Calculated properties

α-cristobalite SiO2(101) with 4.9 single silanols per nm², C atom (in C12H34HfN4; bonded to 2 H, N and C; one of 4 alike) of reacted Hf(NEtMe)4 (turned into C12H34HfN4 (with H2 from the slab, on O)), coverage 0.61 per nm² by r2SCAN ΔSCF on r2SCAN+rVV10 geometries (remark: not checked against measurements; other products may be lower) -> carbon 1s core-electron binding energy shift (ΔCEBE) from C bonded to 2 H, N and C in gaseous tetrakis(ethylmethylamino)hafnium 1.05 eV, initial-state part of the C 1s shift (relative to C bonded to 2 H, N and C in gaseous Hf(NEtMe)4) 1.55 eV, final-state (screening) part of the C 1s shift (relative to C bonded to 2 H, N and C in gaseous Hf(NEtMe)4) -0.50 eV
bare (0001) surface of α-Al₂O₃, C atom (in C2H6N; bonded to 3 H and N; one of 2 alike) of reacted Ta(NMe2)5 (split into C8H24N4Ta (on Al and O) and C2H6N (on Al)), surface coverage 0.73 nm⁻² by r2SCAN ΔSCF on r2SCAN+rVV10 geometries (remark: not checked against measurements; other products may be lower) -> core-level C 1s binding-energy shift (relative to C bonded to 3 H and N in gaseous Ta(NMe2)5) -0.60 eV, initial-state part of the C 1s shift (relative to C bonded to 3 H and N in gaseous Ta(NMe2)5) 0.00 eV, final-state (screening) part of the C 1s shift (relative to C bonded to 3 H and N in gaseous Ta(NMe2)5) -0.60 eV